Computed values

Compound	Symmetry	Theory	Remark	ΔEf [eV/atom]
Ta2Rh2GaAl	P-6m2	optB88-vdW	doubtful: it includes the strain energy of another functional's geometry	-0.53
Ta3W2	No. 139	r2SCAN+SOC	-	-0.08
In2Al3As4Bi	I-4m2	HSE06	-	-0.38
Ag4Be2GeS8Si	No. 38	PET-MAD-S 1.6 (machine-learned potential)	-	-0.58
Au4Mo	No. 12	PBEsol	-	0.24
La2IrRu2Ni	C2/m	optPBE-vdW	-	-0.40
As4Ni4Y3	No. 71	HSE06	doubtful: it includes the strain energy of another functional's geometry	-1.10
Cu3Sr	No. 166	PBEsol+D3(BJ)	doubtful: it includes the strain energy of another functional's geometry	0.06